DFT results

Formula, Symmetry, Case, Functional, Result
tetragonal Ti2CaBaO6, P4/mmm, under 4 GPa pressure, DFT-PBEsol, effective mass of electrons 0.54 m₀
MnFePd3Co3, P2/m, "+4.5% biaxial strain in the (010) plane, other dimensions held", DFT-PBEsol, density of electronic states g(E) within roughly 0.2 eV on either side of the Fermi level 0.974 states/eV per atom; spin polarisation of the electronic states near the Fermi level -64.86 %; largest on-site spin moment 3.506 μ_B; mean in-plane stress (negative in compression) 14.11 GPa
CuAl5Se8, F-43m, -, DFT (r2SCAN), wavenumber of the lowest-lying optical phonon at the Brillouin zone centre (negative if imaginary) 88.40 1/cm
Bi2Te3, -, free-standing 2D crystal, PBE+D3(BJ), formation enthalpy -0.14 eV atom⁻¹